| Compound | Symmetry | Method | Result |
|---|---|---|---|
| Li2NiMn2TiO8 | C2/m | HSE | maximum absolute site-projected moment within Mn spheres 2.66 μ_B; maximum absolute site-projected moment within Ni spheres 1.68 μ_B |
| Ba2SrNbO6 | C2/m | HSE | maximum absolute site-projected moment within O spheres 0.28 μ_B |